DFT results

HSE06+D3(BJ) predicts that C2H8IN (C2/m) has a calculated min. direct gap of 5.696 eV and a direction-averaged hole mass mh (harmonic mean) of 1.639 m_0.
DD-r2SCANH gives C7H10N2O2 (P-1) (at 2 GPa) a calculated bandgap energy of 7.75 eV.
GFN1-xTB (tight binding) predicts that SnGe4Si7 (P3m1) (+1.5% biaxial strain in the (0001) plane) has an average volume per atom of 23.9 Å^3/atom.
r2SCAN gives Ag3ZnCu2Gd6 (I4mm) a magnetization M of 3.74 Bohr magnetons per atom.
r2SCAN predicts that GaFeLa2C (P4/mmm) (in the unit cell of Sc2FeGaC) has a magnetization M of 0.11 Bohr magnetons per atom.
PBEsol gives NiRu3Zr2Si2Ge (Amm2) a D(E) averaged from about 0.2 eV below to about 0.2 eV above EF of 0.623 states/eV per atom.
MACE-MPA-0 (machine-learned potential) gives Ca4AsSe2Cl (I4/mmm) a formation energy of -1.87 eV per atom.
HSE06 gives ordered Hf0.5Ti0.5Ag5 (I4/mmm) (under uniaxial strain of +1% in the [001] direction) an average volume per atom of 18.0 Å^3/atom.